Task: estimate the harmonic transition-state theory on RPBE//rev-vdW-DF2 result for splitting of Rh(CH2CHCH2)3* into Rh(CH2CHCH2)2* and CH2CHCH2* on the (111) face of rhodium with preadsorbed oxygen at 10.2 × 10¹⁴ cm⁻² (simulation cell of 1.57 nm² in the surface plane) (remark: an adsorbed state may be short-lived; the path may rise further; only an estimate, as no saddle converged; may be too fast, as any rise to the separated fragments isn't counted; the reactant is unbound in this method, so this means little).
Answer: log10 of the forward rate constant in s⁻¹ (200 °C) 8.7, log10 of the forward rate constant in s⁻¹ (300 °C) 9.4 and log10 of the forward rate constant in s⁻¹ (400 °C) 9.9

Task: estimate the r2SCAN+rVV10 result for the reaction O-AlMe2* + glycol → O-AlMe(OCH2CH2OH)* + CH4 (co-reactant's ligand exchange; following O-H* + AlMe3 → O-AlMe2* + CH4; the grafted Al is bonded to one O and one OH of the surface) on α-cristobalite SiO2(101) at a hydroxyl coverage of 4.9 nm⁻² (one OH per silanol Si) (periodic cell with a 1.63 nm² cross section).
Answer: highest occupied level of the slab (before the step, relative to vacuum) -6.67 eV, lowest unoccupied level of the slab (before the step, relative to vacuum) -1.56 eV and change in the cell's outward dipole (at the transition state, from the surface before the step) 0.77 e Å

Task: estimate the r2SCAN result for Sc at the bcc Mo Σ5(001) twist boundary (solute coverage 1.01 atoms/nm²) (remark: this method missed its lab check).
Answer: segregation energy from its most stable site in bulk Mo (negative if bound) (most stable site) -0.45 eV

Task: estimate the HSE06 on r2SCAN geometries result for an In atom (with a share of the trapped electrons; neighbours O at 2.16, 2.19, 2.22 and 2.28 Å; nearest metal In at 2.95 Å; 2.94 Å from the defect) at interstitial H (charge -1; as a hydroxyl; nearest metals In at 2.4 Å, In at 2.5 Å, In at 2.7 Å, In at 2.9 Å and Ga at 3.2 Å) in amorphous In-Ga-Zn oxide (In:Ga:Zn = 10:1:1) (remark: such values missed their lab check, which had only other elements; a learned potential made the glass; it may ionize in a larger cell; metals trap two of the electrons, and in HSE06 such forms are almost never as stable as charge +1; includes a lasting rearrangement of the glass; the sign means little, as η is near 1).
Answer: quadrupole coupling C_Q of ¹¹⁵In 98 MHz and field-gradient asymmetry η 0.84

Q: What does DD-r2SCAN give for an O-site vacancy complexed with an Y dopant on a Hf site in HfO2 in No. 29 (lowest-energy structure taken separately for each charge) (remark: not checked against measurements)?
A: The transition level above valence band (+1/0) is 4.24 eV, the pressure coefficient of the transition level's height above the valence band (+1/0) is -6 meV/GPa and the pressure coefficient of the transition level's depth below the conduction band (+1/0) is 17 meV/GPa.

Task: estimate the HSE06 on r2SCAN geometries result for InN (space group P6_3mc) doped with 8.9×10²⁰ cm⁻³ of S replacing 2.78% of the N atoms (neutral dopants in a periodic supercell, undoped r2SCAN lattice parameters, without SOC) (remark: this method missed its lab check).
Answer: Fermi level above the valence band edge 2.202 eV, rise of the absorption edge 1.712 eV, optical effective mass of the electrons 0.380 m_e and unscreened plasma energy 1.80 eV

Task: estimate the rev-vdW-DF2 with spin-orbit coupling result for a bilayer of boron phosphide on WSSe (Se-W-S from the bottom) in AbA Ca stacking (sites lettered from the bottom, anions in capitals, strained to a common lattice) (remark: not checked against measurements).
Answer: computed band gap 0.95 eV

Task: estimate the r2SCAN molecular dynamics result for the recoil ejection of SiHCl from the surface of hydrogen-terminated Si0.5Ge0.5 (100)-(2×1) with singly capped dimer atoms, modified by adding 3.3 × 10¹⁴ cm⁻² of HCl (individual trajectory after a 5.953 eV surface-normal kick toward the vacuum on SiHCl as a whole, linked to the slab by 2 Si–Ge bonds, its Si located 3.49 Å below the uppermost atom, 1.22 nm² cell at 0 K).
Answer: rise of the SiHCl (at 13.74 fs) 0.560 Å, rise of the SiHCl (at 26.93 fs) 1.02 Å, rise of the SiHCl (at 46.73 fs) 1.51 Å, rise of the SiHCl (at 86.33 fs) 2.01 Å, rise of the SiHCl (at 144.73 fs) 2.52 Å and rise of the SiHCl (at 197.07 fs) 3.02 Å

Task: estimate the r2SCAN result for the (V_O + H) complex near the SiO2/4H-SiC interface, polar faces (0.7 Å from interface 2 on the amorphous SiO2 side, C-face (000-1) 4H-SiC/SiO2 interface) (remark: one site in one model; this method missed its lab check).
Answer: C-H bond length (charge state 0) 1.098 Å, harmonic C-H stretch wavenumber (charge state 0) 3029 cm-1, anharmonic C-H stretch wavenumber (charge state 0) 2912 cm-1, harmonic C-D stretch wavenumber (charge state 0) 2224 cm-1 and anharmonic C-D stretch wavenumber (charge state 0) 2161 cm-1

Q: What does r2SCAN+rVV10 give for the ligand transfer F* + SiCl2(CH3)2 → Cl* + SiFCl(CH3)2, which hands Cl to the added Zn atom (originally bonded to 5 F) on ZnF2(110) plus one ZnF2 unit (lateral cell area of 1.65 nm²) (remark: not checked against measurements)?
A: The adsorption energy before reaction (negative if bound) is -1.05 eV, the reaction energy (from the separated reactants to the adsorbed products, before desorption) is -1.78 eV and the reaction energy (from the separated reactants to the separated products, in the surface's lowest form found) is -0.88 eV.

Q: What does r2SCAN give for an O atom (bonded to 1 In and 2 Ga; to 3 Ga without the defect; 3.05 Å from the defect) at an O vacancy (charge +2; the missing O was bonded to 1 In and 2 Ga; nearest metals Ga at 2.1 Å, Ga at 2.4 Å, In at 2.5 Å, Ga at 3.6 Å and Ga at 3.6 Å) in a-InGaO (In:Ga = 1:5) (remark: such values missed their lab check; a learned potential made the glass; includes a lasting rearrangement of the glass; the sign means little, as η is near 1)?
A: The quadrupole coupling C_Q of ¹⁷O is -5.40 MHz and the field-gradient asymmetry η is 0.97.

Q: What does LDA give for vacancy-compensated Ga-doped ZrO2 in the antipolar Pbca structure, 6.25% Ga on cation sites, 1.56% V_O on O sites (lattice-matched to the polar phase's (001) plane under +3% biaxial strain, own minimum-energy orientation, cation disorder from a single Zr30Ga2O63 SQS) (remark: not checked against measurements; the polar phase is strongly distorted)?
A: The energy relative to the polar Pca21 film is -7.4 meV per formula unit.

Q: What does HSE06 give for an O-site vacancy complexed with a Sc dopant on a Hf site in HfZrO4 in No. 7 (on the O sublattice with 2 Hf and 2 Zr neighbours, average bond length 2.19 Å, total magnetization 1 μB for q = 0 and 0 μB for q = -1, in a metastable structure at q = 0) (remark: the host also self-traps holes; such values missed their lab check)?
A: The emission width at 0 K (hole capture at charge -1) is 0.49 eV.

Q: What does B2GP-PLYP-D3(BJ)//ωB97X-D3(BJ) give for the gas-phase ion-pair formation e⁻ + MgCp(NEt2) → Mg(NEt2)⁺ (rearranged) + Cp⁻ + e⁻ (remark: not checked against measurements)?
A: The thermochemical threshold energy at 0 K is 8.38 eV.

Q: What does rev-vdW-DF2 give for SiH3Cl* on (CH3)3CN-precovered Si-terminated t-MoSi2(112) (2.4 (CH3)3CN per nm²) (simulation cell of 1.65 nm² in the surface plane) (remark: this method missed its lab check on clean surfaces; the clean surface's cell may differ in width)?
A: The change in adsorption energy from the clean surface (positive if weaker) is 0.00 eV.

Task: estimate the G0W0@ωB97X-D3(BJ)//ωB97X-D3(BJ) result for gaseous ZnCl(OAc) (name: (acetato)chlorozinc).
Answer: binding energy of occupied level 1 (counted from the highest, with levels of like energy grouped) 11.2 eV

Task: estimate the r2SCAN+rVV10 result for the reaction Si-O + HBr → Si-Br + H-O of one molecule with one Si-O bond in B- and P-doped silica glass with B:P:Si = 3:2:14 (simulated as Si28B6P4O75) (at one 1.62 Å bond picked for a low transition state, with the attacked Si bonded to 4 O, and the leaving O to 1 B and 1 Si at an angle of 123° to the bond, with the molecule beside it, before it reacts) (remark: the glass is a bond-switching model).
Answer: distance from the attacked Si to the leaving O 1.63 Å, distance from the attacked Si to the molecule's Br 3.58 Å, distance from the molecule's Br to the transferred H 1.43 Å and distance from the leaving O to the transferred H 2.06 Å

Task: estimate the ωB97X-D3(BJ) result for the product complex of the gas-phase reaction Mo(MeCp)(CO)2(NO) + SiH(OSiH3)3 → MoH(CO)2(NO) + Si(OSiH3)3(cyclo[C(CH3)CHCHCHCH]) (singlet; second reactant: a molecular model of a hydride; surface modeled: silica).
Answer: Mo-C distance (bond that the reaction breaks) 2.25 Å, Mo-C Mayer bond order (bond that the reaction breaks) 2.04, Si-H distance (bond that the reaction breaks) 2.42 Å, Si-H Mayer bond order (bond that the reaction breaks) 0.00, Mo-H distance (bond that the reaction forms) 1.73 Å and Mo-H Mayer bond order (bond that the reaction forms) 0.70

Q: What does LC-ωPBE-D3(BJ)/SMD//B3LYP-D4 with no outer waters give for the aqueous conversion of [Hg(NO3)(OH)(H2O)2] (distorted seesaw, singlet, ligand bound by 1 O) to [Hg(NO3)(OH)(H2O)] (T-shaped, singlet, ligand bound by 1 O) (balanced by liquid water; ligand, in any protonation state: nitrate) (remark: not checked against measurements)?
A: The standard Gibbs energy change at 25 °C is -7.7 kJ/mol.

Q: What does PBE0-D3(BJ)//ωB97X-D3(BJ) give for the protonolysis reaction RhCl3(g) + CH3SH(g) → Rh(CH3S)Cl2(g) + HCl(g) (remark: the same calculation in ωB97M-V missed its lab check on activation energies; a ground state's spin is unsure)?
A: The activation enthalpy at 298 K (from separated reactants, triplet path) is -84.4 kJ/mol.

Task: estimate the harmonic transition-state theory on RPBE//rev-vdW-DF2 result for the reaction Al(acac)I* → Al(acac)* + I* on Al-terminated Ni2Al3(10-11) (acac: acetylacetonate) (remark: the saddle is mainly another motion than the bond's breaking).
Answer: log10 of the forward rate constant in s⁻¹ (200 °C) 8.6, log10 of the forward rate constant in s⁻¹ (300 °C) 9.3, log10 of the forward rate constant in s⁻¹ (400 °C) 9.9 and log10 of the backward rate constant in s⁻¹ (300 °C, per site at unit coverages) 8.0

Task: estimate the binary-encounter-Bethe (BEB) theory on Hartree-Fock orbitals with an ωB97M-V threshold result for gaseous Sn(Me-amd)2 (name: bis(N,N'-dimethylacetamidinato)tin) (remark: this method missed its lab check).
Answer: peak total electron-impact ionization cross section 32.8 Å²

Q: What does r2SCAN give for an additional molybdenum atom in the amorphous TiSi2O6 matrix (defect charge +1, energetically preferred site of each cell, arithmetic mean over cells) (remark: this method missed its lab check; a learned potential made the glass)?
A: The distance from Mo to its nearest atom is 2.01 Å.

Task: estimate the r2SCAN+rVV10 result for the reaction Ba* + F* + C2H6(g) → Ba(C2H5)* + HF(g) at a top Ba atom (originally bonded to 7 F) on BaF2(111) (lateral cell area of 1.48 nm²) (remark: not checked against measurements).
Answer: reaction energy of the ligand's uptake 3.26 eV